Computed values

formula  symmetry  system  functional  remark  result  expt.
InAl4P5  I-4m2, no. 119  -  PBE0  -  calculated width of the largest electronic gap close to E_F 2.876 eV; calculated HOMO-LUMO energy gap ΔE_HL 2.876 eV  -
thortveitite-type yttrium disilicate  -  B replacing Si, substitution level 1/6  PBEsol  -  net spin magnetisation per cell 1 μB; highest spin magnetic moment among all atomic sites 0.381 μB  -
V6IrNi  Pm-3, no. 200  Au replacing Ir, substitution level 1/4  LDA  -  density of states N(E) averaged over approximately E_F ± 0.4 eV 1.157 states/eV per atom  -
SrNi12B6  R-3m, no. 166  Au replacing Ni (3-fold site), x_Au = 8.33%  r2SCAN  -  lattice parameter a 9.616 angstrom; length of lattice vector c 7.438 angstrom; mean distance between the dopant and its 3 nearest neighbours 2.316 angstrom; per-atom volume change ΔV/V_0 4.052 %  -
SrAlInGe2O8  P3, no. 143  -  rev-vdW-DF2  doubtful: it includes the strain energy of another functional's geometry  energy of mixing ΔE_mix (reference states: SrAl2Ge2O8 and SrIn2Ge2O8, both in space group P-3) 24.04 meV per atom  -
In3GaP4  Pm-3m  -  optB88-vdW  doubtful: the cell and its end members may not have kept one structure  energy of mixing ΔE_mix (reference states: InP and GaP, both in space group Fm-3m) 28.04 meV per atom  -
Cu2ZnHfS4  P-42m, no. 111  -  LDA  -  cell volume per atom 19 Å³ per atom  -
HfRuCoAl  F-43m, no. 216  -  MACE-MPA-0 (machine-learned potential)  -  formation energy from the elements -0.7 eV/atom  -
CaMg2LaAg4  R-3m, no. 166  neutral La vacancy, 32-atom supercell  r2SCAN  -  mean outward relaxation of the nearest neighbours around the defect -0.599 angstrom; maximum displacement of a host atom from its unrelaxed position 0.659 angstrom  -
ThTa2O7  P-1, no. 2  neutral Th vacancy, 40-atom supercell  r2SCAN+D3(BJ)-ATM  -  calculated width of the largest electronic gap close to E_F 2.305 eV; calculated HOMO-LUMO energy gap ΔE_HL 0.540 eV  -
Zr4Cu3  I4/mmm, no. 139  -  PBEsol  -  density of states N(E) averaged over approximately E_F ± 0.2 eV 0.625 states/eV per atom; G_VRH 49.64 GPa; Young's modulus (Voigt–Reuss–Hill average) 131.2 GPa; C11 181.1 GPa; C12 77.13 GPa; C13 105.6 GPa  -
Co2Pt3Ni  P-3  neutral Co-on-Ni antisite, 36-atom cell  PBEsol  -  mean outward relaxation of the nearest neighbours around the defect -0.008 angstrom; maximum displacement of a host atom from its unrelaxed position 0.026 angstrom  -
Sr2PbGe2(100)  Cmmm, no. 65  film 8.1 angstroms in thickness  r2SCAN+rVV10  -  density of states N(E) averaged over approximately E_F ± 0.2 eV 0.680 states/eV per atom  -
MgLu2TiO6  P21/c, no. 14  neutral Ti vacancy, 40-atom supercell  r2SCAN50  doubtful  calculated width of the largest electronic gap close to E_F 4.969 eV  -
Ru6GeSi5  Pmmm  neutral Ru vacancy (14-fold site), 24-atom cell  r2SCAN  -  mean outward relaxation of the nearest neighbours around the defect -0.030 angstrom; maximum displacement of a host atom from its unrelaxed position 0.103 angstrom  -
Sr3Cu2Ge3(010)  Cmcm, no. 63  film 11.4 angstroms in thickness  r2SCAN  -  density of states N(E) averaged over approximately E_F ± 0.2 eV 0.691 states/eV per atom  -
AgP2F12  P-1, no. 2  2D slab, 2-layer stack  HSE06+D3(BJ)  -  density of states N(E) averaged over approximately E_F ± 0.2 eV 0.303 states/eV per atom  -
La6GeSe5  C2/m, no. 12  -  r2SCAN  -  density of states N(E) averaged over approximately E_F ± 0.4 eV 0.493 states/eV per atom  -
Cs2AgAuTe2(11-20)  P-6m2, no. 187  film 4.7 angstroms in thickness  HSE12  -  calculated bandgap energy 2.8 eV  -
AuCuSn3  P-1, no. 2  -  HSEsol  -  calculated bandgap energy 0.0 eV  -
CaCu2P2  I4/mmm, no. 139  neutral Cu vacancy, 25-atom supercell  HSE12s  -  density of states N(E) averaged over approximately E_F ± 0.4 eV 0.100 states/eV per atom  -
scandium(III) selenide (Sc2Se3)  P21/m, no. 11  (100) slab, film 13.0 angstroms in thickness  HSE06  -  calculated bandgap energy 1.8 eV  bulk Sc2Se3 (Fddd): band gap = 2.13 eV
ScGeO  P4/nmm  (100) surface, 9.2 Å film  r2SCAN  -  ⟨d_NN⟩ 2.201 angstrom; film thickness (nucleus to nucleus) 7.470 angstrom; shortest interatomic distance 1.992 angstrom  -
Nb4MoSi3  C2/c, no. 15  -  r2SCAN+rVV10  -  density of states N(E) averaged over approximately E_F ± 0.4 eV 0.550 states/eV per atom  -
Ti2FeRh2CuAl2  P-4m2, no. 115  neutral Fe antisite on the Cu site, 32-atom supercell  r2SCAN  -  mean outward relaxation of the nearest neighbours around the defect -0.032 angstrom; maximum displacement of a host atom from its unrelaxed position 0.045 angstrom  -
Zr3ZnIn2  P4/mmm  neutral H interstitial, 24-atom cell  r2SCAN  -  density of states N(E) averaged over approximately E_F ± 0.4 eV 0.632 states/eV per atom  -
Ag3InAl2Se6  I-4, no. 82  Cd replacing Al (site 3 of 3), substitution level 1/4  r2SCAN  -  lattice parameter a 6.032 angstrom; length of lattice vector c 34.60 angstrom; mean distance between the dopant and its 4 nearest neighbours 2.637 angstrom; per-atom volume change ΔV/V_0 1.872 %  -
monoclinic silver carbonate  -  Ge replacing C, substitution level 1/6  SCAN+rVV10  doubtful: it includes the strain energy of another functional's geometry  ΔE_sub 0.2 eV  -
magnesium sulfide (MgS)  Cmc21, no. 36  -  PBEsol  -  conduction-band effective mass 0.25 m₀  -
ScGaAl4N6  P3m1, no. 156  P replacing N (site 2 of 6), substitution level 1/24  TPSS  doubtful: it includes the strain energy of another functional's geometry  ΔE_sub 3.9 eV  -
Sr3Au2Sn  P4/mmm  (110) surface, 5.4 Å film  PBEsol  -  work function φ 2.4 eV  -
AgZn4(101)  I4/mmm, no. 139  film 8.2 angstroms in thickness  HSE12  -  work function φ 4.3 eV  -